Simulation summary

| Crystal | Symmetry | Method | Electron occupation of the 2p subshell per fluorine atom | F 2p-band center vs. VBM (occupied states) [eV] |
|---|---|---|---|---|
| francium potassium gadolinium fluoride Fr2KGdF6 | P-1 | r2SCAN | 5.7 | -1.41 |